Simulation summary

tetragonal Ru2CoNiAl4 (space group P4/mmm, No. 123)
functional: WC
density of states within about 0.2 eV of the Fermi level: 0.505 states/eV per atom

Zn6S2Te3Se (space group P1), at 2 GPa
functional: HSE06
volume: 23.9 Å³/atom

triclinic Sr2HfBiO6 (space group P-1, No. 2)
functional: r²SCAN
formation energy: -2.82 eV/atom

Zr4VO3N2 (space group R-3m)
functional: MS-B86bl
net magnetic moment: 0.23 μB/atom